Computed values

compound  case  functional  remark  C_Q(¹⁷O) [MHz]
low-density a-InGaZnO₄ (ρ = 5.53 g/cm³)  O atom (bonded to 1 In, 1 Ga and 2 Zn at 1.90 to 2.12 Å), defect-free, quenched sample 7  r²SCAN with semicore states  such values missed their lab check; a learned potential made the glass  -1.65